DFT results

Formula & Symmetry & Functional & Remark & Formation energy [eV per atom] & observed \\
\hline
AgHfNbO$_5$ & C2/c & DFT (LDA) & doubtful: it includes the strain energy of another functional's geometry & -2.71 & - \\
Zr$_6$InZn & Pm$\bar{3}$ & hybrid DFT (HSE06) & - & -0.17 & - \\
ordered Sr$_{0.5}$Ca$_{0.5}$S & R$\bar{3}$m & PBEsol+D3(BJ) & - & -2.36 & - \\
FrNS$_3$ & R3m & r2SCAN+SOC & doubtful: it includes the strain energy of another functional's geometry & -0.06 & - \\
LaMoN$_3$ & Ama2 & rev-vdW-DF2 & doubtful: it includes the strain energy of another functional's geometry & -1.05 & - \\
ScPdAg & Cmcm & r2SCAN+SOC & doubtful: it includes the strain energy of another functional's geometry & -0.62 & - \\
BaSr3Cl4I4 & I4mm & r2SCAN+SOC & - & -2.42 & - \\
Ca$_2$BiSbO$_6$ & C2/m & DFT (LDA) & - & -2.17 & - \\
ordered Hf$_{0.5}$Ti$_{1.5}$N & Amm2 & SevenNet-l3i5 (machine-learned potential) & - & -1.33 & - \\
Y$_4$Ge$_2$N & I4/mmm & DFT-PBEsol & - & -1.08 & - \\
ZnP2 & Pna21 & AM05 & - & -0.25 & ZnP2 (phase not stated): formation enthalpy = -24.3 kcal/mol (298 K) \\
Mo$_4$AlSnC$_2$ & P$\bar{6}$m2 & PET-OMAD-S (machine-learned potential) & - & -0.12 & - \\
Sn5Se7 & C2/m & DFT (r2SCAN) & - & -0.41 & - \\
La$_2$CoNi$_5$Cu$_4$ & Cmmm & PET-OMat-S (machine-learned potential) & - & -0.21 & - \\
Li$_2$TeI$_6$ & P$\bar{3}$1m & rVV10 & - & -0.97 & - \\
Lu$_4$N$_2$S$_2$Se & C2/m & PET-OMat-S (machine-learned potential) & - & -1.94 & - \\
ordered In$_{0.5}$Ga$_{0.5}$S & Ima2 & PET-MAD-S 1.6 (machine-learned potential) & - & -0.67 & - \\
RhSn$_2$ & Fm$\bar{3}$m & WC & - & -0.45 & - \\
Cd1 In2 La1 Zn1 & #119 & PBEsol+D3(BJ) & - & -0.34 & - \\
ordered Y$_2$CS$_{0.5}$Se$_{0.5}$ & P$\bar{6}$m2 & DFT-PBEsol & - & -1.28 & - \\
Fr$_3$LaF$_6$ & I4/m & PET-MAD-S 1.6+D3(BJ) (machine-learned potential) & - & -3.44 & - \\
Ba2AuN & R3m & mBEEF & - & -0.71 & - \\
Ti$_3$AuRh$_2$ & P4/mmm & DFT (r2SCAN) & - & -0.68 & - \\
ordered RbCd$_{0.5}$Zn$_{0.5}$Sb & P$\bar{6}$m2 & LAK & - & -0.51 & - \\